[r²SCAN] orthorhombic Cd1 Pd5 [Cmmm]: volume = 16 Å³/atom